Computed values

orthorhombic Fe3NiO4 (iron nickel oxide) [Pmmm, no. 47], (001) plane strained biaxially by -2%; LDA; largest single-site spin moment (m_max): 3.619 Bohr magnetons
MnP-type FeP, +2.25% shear deformation between [010] and [001]; PBE; largest single-site spin moment (m_max): 0.713 Bohr magnetons; vs observed: unstrained FeP (Pnma): ordered moment = 0.46 μB (for Fe, 4.2 K, Fe I site)